Simulation summary

crystal	symmetry	case	experiment	functional	remark	result
CH3CH(CH3)OH adsorbed on the Ni(111) surface	-	-	-	rev-vdW-DF2	-	nearest-neighbour O_ads–Ni_surf distance 2.10 angstrom; longest C–C bond in the adsorbed species 1.52 angstrom; C–O bond distance in the adsorbate 1.47 angstrom
gas-phase dissociative ionization e⁻ + Ni(EtCp)F → Ni(EtCp) + F⁺ + 2 e⁻	-	-	-	B2GP-PLYP-D3(BJ)//ωB97X-D3(BJ)	not checked against measurements	thermochemical onset at 0 K 22.06 eV
acetylacetone (enol) adsorbed on Si(111), with one H on each top Si atom	-	coverage 0.87 per nm², intact	-	r2SCAN+rVV10	not checked against measurements; at best metastable, as a reacted form is lower in r2SCAN+rVV10	energy of adsorption, negative when adsorption is favorable -0.35 eV
single Co adatom on Mo(110) with 0.25 ML Si substituted into the top layer	-	-	-	r2SCAN+rVV10	not checked against measurements; functionals disagree on its spin; the added element's arrangement is assumed	lowest-barrier direction's hop activation energy 0.684 eV; surface exchange barrier 0.755 eV
WF6 on an a-Si3N4 slab with 4.3 NH2 and 4.3 NH per nm²	-	coverage 0.86 per nm², intact	-	r2SCAN+rVV10	partly dissociated, with a bond stretched by over 18%; one small patch, and a learned potential made the glass; the surface is metastable, as it has a lower form	net atoms-in-molecules (Bader) charge on the adsorbate -0.63 e; adsorption-induced vacuum level shift 1.15 eV
amorphous phase of InGaZnO4 (3 K/ps quench)	-	In atom (bonded to 5 O; 3.20 Å from the defect) at an O vacancy holding one H (charge -1; as H on metal; the missing O was bonded to 1 In and 2 Ga; nearest metals Ga at 1.6 Å, In at 1.6 Å, Ga at 2.2 Å, In at 3.1 Å and Ga at 3.6 Å)	-	HSE06 on r2SCAN geometries	such values missed their lab check, which had only other elements; a learned potential made the glass; metals trap two of the electrons, and in HSE06 such forms are almost never as stable as charge +1; the sign means little, as η is near 1	nuclear quadrupole interaction constant C_Q(¹¹⁵In) 149 MHz
MoP4	C2/c	-	-	rev-vdW-DF2	not checked against measurements	enthalpy of formation at 298 K from solid Mo and black phosphorus (harmonic approximation) -0.360 eV per atom
gas-phase dissociative ionization e⁻ + SiMe2Cl → SiMe2 + Cl⁺ + 2 e⁻	-	-	-	r2SCAN-D4//ωB97X-D3(BJ)	not checked against measurements	thermochemical onset at 0 K 17.14 eV
surface reaction SiCl2_ads → SiCl_ads + Cl_ads on single-crystal Rh(211)	-	-	-	harmonic transition-state theory on r2SCAN+rVV10//rev-vdW-DF2	the same calculation in rev-vdW-DF2 missed its lab check on barriers; the slab's lower magnetic state isn't used	base-10 logarithm of the forward reaction rate constant in s⁻¹ at 200 °C 12.1; base-10 logarithm of the forward reaction rate constant in s⁻¹ at 300 °C 12.2; base-10 logarithm of the forward reaction rate constant in s⁻¹ at 400 °C 12.2; lg(k_rev/s⁻¹) at 300 °C, site-normalised, unit coverages 0.5; log10 of the fraction of gas-phase collisions with the surface that lead to reaction at 300 °C 0.0
GaN	-	Be substitutional on Ga, charge -1, atom: Ga with 4 N at 1.93 to 1.98 Å, 3.1 Å from the defect	-	r2SCAN ΔSCF	such values missed their lab check, which had only other elements	Ga 2p core-level binding energy shift from the defect-free crystal -0.46 eV; initial-state term of ΔE_B(Ga 2p) (defective minus perfect crystal) -0.46 eV; screening contribution to the Ga 2p binding-energy shift with respect to the pristine crystal 0.00 eV
GeSi3	No. 115	Se substitutional on Ge, an ordered alloy	-	r2SCAN with HSE06 band edges	a further charge may be stable; this method missed its lab check	most positive thermodynamically stable charge state 2 e; lower limit of the stable charge states 0.00 e
3C-SiC	No. 216	Ni substitutional on C, neutral	-	r2SCAN + T-matrix and Boltzmann transport	this method missed its lab check; may not be converged in the phonon mesh	defect density required to reduce the lattice thermal conductivity by 10% at 300 K 9.7e+17 cm⁻³; defect density required to reduce the lattice thermal conductivity by 50% at 300 K 2.3e+19 cm⁻³
TiSi	No. 62	stoichiometric crystal	-	PBEsol + transition-state theory with r2SCAN vibrations	the same calculation in r2SCAN missed its lab check on diffusion in compounds; leaves out a mechanism that could be faster; a lower path may exist	activation energy for net-transport (non-tracer) diffusion of whole formula units along the a axis at 300 °C 5.73 eV; common logarithm of the a-axis net-transport diffusivity (not the tracer value) of whole formula units in cm²/s at 100 °C -75.8; common logarithm of the a-axis net-transport diffusivity (not the tracer value) of whole formula units in cm²/s at 300 °C -48.8; common logarithm of the a-axis net-transport diffusivity (not the tracer value) of whole formula units in cm²/s at 400 °C -41.3
GaAs	-	Ga vacancy, charge -1, spin 1, about C3v symmetry, nucleus: As with 4 Ga at 2.45 to 2.47 Å, 4.12 Å from the atom with the most spin, mean of 3 alike	-	HSE06 hybrid DFT	probably depends on the cell's size; the isotropic part lacks core polarization; in a test radical the isotropic part was over 25% off the all-electron value	arsenic-75 hyperfine tensor eigenvalue with the smallest absolute value -1.01 MHz; principal HFCC A(⁷⁵As), intermediate in magnitude -1.31 MHz; principal HFCC A(⁷⁵As), greatest in magnitude 16.7 MHz
interstitial Mo impurity in hydrogenated silicon nitride dielectric (amorphous SiN:H, [H] = 20 at.%)	-	Fermi level at mid-gap	-	r2SCAN+rVV10 on r2SCAN geometries	not checked against measurements; the glass is a bond-switching model; no lower charge was tried	stable charge state q 0.00 e
Nb	-	-	electron–phonon coupling constant = 0.97 (empirical, from tunnelling or Tc measurements)	r2SCAN + spin-orbit coupling	not checked against measurements; the phonons aren't converged	λ 1.65; λ_tr 1.49; logarithmically averaged phonon energy ħω_log 10.5 meV
HfO2 (orthorhombic, (100) orientation) on SiO2 (amorphous)	-	model's 26 O atoms bonded to two Hf and one Si in the amorphous SiO2 in a stack	-	PBEsol on HSE06 geometries	atoms' shifts narrowly missed their lab check; one small model of the interface; includes this model's interface dipole	mean initial-state O 1s binding-energy shift (relative to the mean line inside the orthorhombic HfO2) 0.03 eV; lowest initial-state O 1s binding-energy shift (relative to the mean line inside the orthorhombic HfO2) -0.65 eV; highest initial-state O 1s binding-energy shift (relative to the mean line inside the orthorhombic HfO2) 0.62 eV
bixbyite In2O3	Ia-3	Ru on In's site, charge +2, spin 3/2, on the In site with 6 O at a mean 2.18 Å, about S6 symmetry, nucleus: In with 6 O at 2.17 to 2.23 Å, 5.08 Å from the atom with the most spin, mean of 6 alike	-	PBEsol on HSE06 geometries	-	e²Qq/h of ¹¹⁵In 152 MHz; atomic spin population (Voronoi partitioning) 0.000 electrons
cleavage of the silicon–chlorine bond by aqueous F⁻ on a halogen-etched silicon surface modeled as a SiH(SiH3)2–Cl cluster	-	3 further explicit waters, etchant at 1 mol/L, associative path	-	ωB97M-V/C-PCM//B3LYP-D4	this method missed its lab check; no saddle was found, so a constrained structure stands in for it; in ωB97M-V/SMD it lies below a neighboring minimum, so is no barrier from that side	ΔG‡(TS1) vs. separated reactants (Si–F formation, 25 °C) 35.9 kJ mol⁻¹
gas-phase ion-pair formation e⁻ + BMe(OH) → BMe⁺ + OH⁻ + e⁻	-	-	-	CCSD(T)//ωB97X-D3(BJ)	not checked against measurements	thermochemical onset at 0 K 12.14 eV
gas-phase reaction Si(OtBu)4 + H2O → Si(OH)(OtBu)3 + tBuOH	-	-	-	PBE0-D3(BJ)	not checked against measurements	reaction enthalpy at 298 K 8.2 kJ mol⁻¹; reaction entropy at a temperature of 298 K and a pressure of 1 bar 56 J/(mol K)
pristine Ru(0001)	-	reaction [C5H7N2]* + Ru(tmm)(CO)3 → [C5H7N2]Ru(tmm)(CO)2* + CO (Ru(tmm)(CO)3 = tricarbonyl(trimethylenemethane)ruthenium) at a full inhibitor layer of 1,3-dimethylimidazol-2-ylidene (bound by IMe → C5H7N2* + ½ H2; 3.8 per nm²), 1.57 nm² cell	-	r2SCAN+rVV10	not checked against measurements; from a constrained structure, not a true saddle	TS energy relative to separated reactants 4.01 eV; activation barrier from the adsorbed state 4.55 eV
amorphous phase of In-Ga-Zn-O with 1:1:2 cation stoichiometry	-	O atom (bonded to 2 In and 1 Zn; 3.82 Å from the defect) at interstitial H (charge +1; as a hydroxyl; nearest metals Zn at 2.3 Å, In at 2.5 Å, Zn at 2.6 Å, In at 2.7 Å and Zn at 3.2 Å)	-	HSE06 on r2SCAN geometries	such values missed their lab check; a learned potential made the glass	nuclear quadrupole coupling constant C_Q of ¹⁷O 6.16 MHz
Ti5Si3	No. 193	Au in an interstitial position	-	PBEsol on r2SCAN geometries	not checked against measurements; it pushes an atom of Si off its site	heat of solution of Au from bulk gold 1.14 eV